| Formula | Symmetry | Case | Theory | ⁹¹Zr quadrupole coupling constant C_Q [MHz] | net spin within the atom's Voronoi cell [electrons] |
|---|---|---|---|---|---|
| monoclinic ZrO2 | P21/c | Al on Zr's site next to a vacancy of O, charge +2, spin 1/2, on the O site with 3 Zr at a mean 2.09 Å, about C1 symmetry, nucleus: Zr with 7 O at 2.04 to 2.30 Å, 4.35 Å from the atom with the most spin | DD-PBE0 on HSE06 geometries | -25.4 | 0.004 |